First-principles data

AlLuSi (Cmcm) was studied in DFT-r2SCAN, where its ρ(300 K) equals 14.4 μΩ·cm. Within DFT-r2SCAN, Ni<sub>3</sub>Si<sub>2</sub>Y (Cmmm) is found to have a ρ(300 K) of 17.7 μΩ·cm.